We ran r²SCAN with HSE06 band edges on the YSi–BeTe(001) interface (remark: this method failed a lab check: a barrier's change between two contacts on one III–V crystal; this method failed a lab check: a barrier's change between two nitrides or other such compounds on Si or Ge) and found that its electron injection barrier is 1.26 eV and its hole injection barrier is 1.15 eV.